Calculated properties

1. Ge2Si3C5 in R3m, neutral Si vacancy (site 1 of 3), 40-atom cell: DFT (PBEsol) average nearest-neighbor outward relaxation at the defect site 0.172 Å, maximum change in position of a host atom 0.175 Å